{"compound": "GdTl3", "space_group": "Pm-3m", "system": "(111) surface, 5.5 Å film", "method": "WC", "magnetic moment [Bohr magnetons per atom]": 1.75}
{"compound": "FePtPd2Ni2", "space_group": "C2", "system": "(100) surface, 6.5 Å film", "method": "DFT (PBEsol)", "surface energy γ [J/m2]": 1.85}
{"compound": "Al2GeSiO7", "space_group": "Cm", "system": "(010) surface, 11.8 Å film", "method": "PBE0@PBE", "ionization potential (IP) [eV]": 8.82}
{"compound": "Ba2MnFeO6", "space_group": "P4/mmm", "system": "F-for-O substitution (F_O) (next to 2 Mn), 4.17% F", "method": "DFT (PBE)", "electronic density of states near the Fermi level (within about 0.4 eV) [states/eV per atom]": 0.293, "spin polarisation of the electronic states near the Fermi level [%]": 36.37, "total spin magnetic moment of the cell [Bohr magnetons]": 28.08, "maximum spin magnetic moment on a single atom [Bohr magnetons]": 3.018}